Computed values

formula	system	method	remark	result
clean TiN(100)	reaction [C5H7O2]* + MoOF4 → F* + [C5H7O2]MoOF3* at a full inhibitor layer of acetylacetone (enol) (bound by Hacac → C5H7O2* + ½ H2; 3.4 per nm²), cell footprint 1.78 nm², gas pressure set to 10 Pa	transition-state theory on r2SCAN+rVV10	not checked against measurements; each molecule is taken to wait as the bound ion; its electronic state is in doubt; the adsorbed precursor is ionized, so this holds only at about one per cell; the product can fall back, so it assumes a further step that takes 1 s; with estimated vibrations	common logarithm of the net per-site reaction rate in s⁻¹ at 250 °C, competition from other reactions ignored -8.2; common logarithm of the net per-site reaction rate in s⁻¹ at 400 °C, competition from other reactions ignored -6.9; common logarithm of the net per-site reaction rate in s⁻¹ at 550 °C, competition from other reactions ignored -7.3
amorphous SiO2 film surface with an areal OH density of 4.1/nm²	reaction [C8H10O2Si]H* + RuO4 → [C8H10O2Si]ORuO2(OH)* at a full inhibitor layer of trimethoxy(phenyl)silane (bound by SiPh(OMe)3 + H* → SiC8H11O2* + CH4O; 2.1 per nm²), cell footprint 1.45 nm², gas pressure set to 10 Pa	transition-state theory on HSE06-D3(BJ)//r2SCAN+rVV10	not checked against measurements; its electronic state is in doubt; one patch of a glass that a learned potential made; the slab has a lower form; with estimated vibrations	common logarithm of the net per-site reaction rate in s⁻¹ at 150 °C, competition from other reactions ignored -2.7; common logarithm of the net per-site reaction rate in s⁻¹ at 250 °C, competition from other reactions ignored -2.2; common logarithm of the net per-site reaction rate in s⁻¹ at 350 °C, competition from other reactions ignored -1.8
β-Si3N4(0001) surface terminated with 6.0 OH nm⁻² and 6.0 NH nm⁻²	reaction O-H* + Hf(NO3)4 → O-Hf(NO3)3* + HNO3, cell footprint 1.50 nm², gas pressure set to 10 Pa	transition-state theory on r2SCAN+rVV10	this method missed its lab check on sticking probabilities; includes a surface proton's move; the slab has a lower form	common logarithm of the net per-site reaction rate in s⁻¹ at 150 °C, competition from other reactions ignored -2.4; common logarithm of the net per-site reaction rate in s⁻¹ at 250 °C, competition from other reactions ignored 1.6; common logarithm of the net per-site reaction rate in s⁻¹ at 350 °C, competition from other reactions ignored 2.8; common logarithm of the net per-site reaction rate in s⁻¹ at 450 °C, competition from other reactions ignored 2.1
clean (111) surface of copper	reaction PhPO3H2 → C6H6O3P* + H* (by O-H scission; PhPO3H2 = phenylphosphonic acid), cell footprint 0.88 nm², gas pressure set to 10 Pa	transition-state theory on r2SCAN+rVV10	this method missed its lab check on sticking probabilities; assumes that the H is carried off	common logarithm of the net per-site reaction rate in s⁻¹ at 150 °C, competition from other reactions ignored 4.3; common logarithm of the net per-site reaction rate in s⁻¹ at 250 °C, competition from other reactions ignored 4.3; common logarithm of the net per-site reaction rate in s⁻¹ at 350 °C, competition from other reactions ignored 4.2; common logarithm of the net per-site reaction rate in s⁻¹ at 450 °C, competition from other reactions ignored 4.2
clean (110) surface of molybdenum	reaction MoCl5 → MoCl4* + Cl* at a full inhibitor layer of diethyl disulfide (bound by Et2S2 → 2 C2H5S*; 2.6 per nm²), cell footprint 1.54 nm², gas pressure set to 10 Pa	transition-state theory on r2SCAN+rVV10	not checked against measurements; an upper limit; the adsorbed precursor is ionized, so this holds only at about one per cell; the inhibitors move aside, over an unknown barrier; with estimated vibrations	common logarithm of the net per-site reaction rate in s⁻¹ at 250 °C, competition from other reactions ignored 4.1; common logarithm of the net per-site reaction rate in s⁻¹ at 400 °C, competition from other reactions ignored 4.1; common logarithm of the net per-site reaction rate in s⁻¹ at 550 °C, competition from other reactions ignored 4.0
clean (0001) surface of ruthenium	reaction Hf(NMe2)4 → C8H23HfN4* + H* (by C-H scission; Hf(NMe2)4 = tetrakis(dimethylamido)hafnium) at a full inhibitor layer of trimethoxy(propyl)silane (bound by Si(nPr)(OMe)3 → SiC6H15O3* + ½ H2; 1.9 per nm²), less one molecule per cell,, cell footprint 1.57 nm², gas pressure set to 10 Pa	transition-state theory on r2SCAN+rVV10	not checked against measurements; an unconfirmed saddle; assumes that the H is carried off; with estimated vibrations	common logarithm of the net per-site reaction rate in s⁻¹ at 150 °C, competition from other reactions ignored 4.1; common logarithm of the net per-site reaction rate in s⁻¹ at 250 °C, competition from other reactions ignored 4.1; common logarithm of the net per-site reaction rate in s⁻¹ at 350 °C, competition from other reactions ignored 4.0
amorphous Al2O3 with 7.2 OH per nm²	reaction [C2H3O2]* + Ru(tmm)(CO)3 → [C2H3O2]Ru(tmm)(CO)2* + CO (Ru(tmm)(CO)3 = tricarbonyl(trimethylenemethane)ruthenium) at a full inhibitor layer of acetic acid (bound by AcOH + OH* → C2H3O2* + H2O; 5.4 per nm²), 1.11 nm² cell, gas at 10 Pa	transition-state theory on ωB97M-V//r2SCAN+rVV10	not checked against measurements; an unconfirmed saddle; one patch of a glass that a learned potential made; the reference layer relaxed to a lower form; the slab has a lower form; with estimated vibrations	common logarithm of the net per-site reaction rate in s⁻¹ at 150 °C, competition from other reactions ignored -13.7; common logarithm of the net per-site reaction rate in s⁻¹ at 250 °C, competition from other reactions ignored -11.4; common logarithm of the net per-site reaction rate in s⁻¹ at 350 °C, competition from other reactions ignored -9.8
clean (110) surface of tungsten	reaction MoCl5 → MoCl4* + Cl* at a full inhibitor layer of acetic acid (bound by AcOH → C2H3O2* + ½ H2; 7.4 per nm²), less one molecule per cell,, cell footprint 1.48 nm², gas pressure set to 10 Pa	transition-state theory on optB88-vdW//r2SCAN+rVV10	not checked against measurements; a product has no bond to the surface, and might desorb; each molecule is taken to wait as the bound ion; the adsorbed precursor is ionized, so this holds only at about one per cell; the inhibitors move aside, over an unknown barrier; the product can fall back, so it assumes a further step that takes 1 s; with estimated vibrations	common logarithm of the net per-site reaction rate in s⁻¹ at 250 °C, competition from other reactions ignored -4.1; common logarithm of the net per-site reaction rate in s⁻¹ at 400 °C, competition from other reactions ignored -3.6; common logarithm of the net per-site reaction rate in s⁻¹ at 550 °C, competition from other reactions ignored -5.1
amorphous HfO2 film surface with an areal OH density of 6.7/nm²	reaction OH* + BuPO3H2 → O2P(OH)Bu* + H2O (BuPO3H2 = butylphosphonic acid), cell footprint 1.19 nm², gas pressure set to 10 Pa	transition-state theory on optB88-vdW//r2SCAN+rVV10	r2SCAN+rVV10 missed its lab check on sticking probabilities; a higher saddle may lie on the way; a lower path may exist; one patch of a glass that a learned potential made; with estimated vibrations	common logarithm of the net per-site reaction rate in s⁻¹ at 150 °C, competition from other reactions ignored 4.3; common logarithm of the net per-site reaction rate in s⁻¹ at 250 °C, competition from other reactions ignored 4.3; common logarithm of the net per-site reaction rate in s⁻¹ at 350 °C, competition from other reactions ignored 4.3; common logarithm of the net per-site reaction rate in s⁻¹ at 450 °C, competition from other reactions ignored 4.2
2×1-reconstructed Si(100) with both atoms of each dimer terminated by one H apiece	reaction Si2H6 → SiH2(SiH3)* + H* (opening one of the surface's Si-Si bonds), cell footprint 1.18 nm², gas pressure set to 10 Pa	transition-state theory on r2SCAN+rVV10	this method missed its lab check on sticking probabilities; with estimated vibrations	common logarithm of the net per-site reaction rate in s⁻¹ at 150 °C, competition from other reactions ignored -22.4; common logarithm of the net per-site reaction rate in s⁻¹ at 250 °C, competition from other reactions ignored -17.8; common logarithm of the net per-site reaction rate in s⁻¹ at 350 °C, competition from other reactions ignored -14.7; common logarithm of the net per-site reaction rate in s⁻¹ at 450 °C, competition from other reactions ignored -12.4